Simulation summary

Within PBEsol, the (100) surface of MnCoZn2 (I4/mmm) (7.3 Å film) is found to have a work function of 4.42 eV.